When Na(In) in zinc-blende InP (F4̄3m) (charge -1, spin 1/2, about C3v symmetry, nucleus: Na with 4 P at 2.66 to 2.79 Å, part of the defect, 2.79 Å from the atom with the most spin) is calculated with DD-PBE0 on HSE06 geometries (remark: the isotropic part lacks core polarization), the a_iso(²³Na) is -2.75 MHz and the ²³Na dipolar hyperfine coupling T (A∥ = a_iso + 2T) is 6.27 MHz.